Computed values

According to rev-vdW-DF2, a 3-atom Nb cluster on β-Si3N4(10-10) with 4.5 NH2 and 4.5 NH per nm² (lowest form found, unreacted with the surface) (remark: the same calculation in r2SCAN+rVV10 missed its lab check; may include a change of the surface itself; rests on an intact structure that is metastable against reacting with the surface; the flat form isn't level) has an E_(N−1) + E1 − EN (adsorbed clusters and isolated adatom) of 3.73 eV.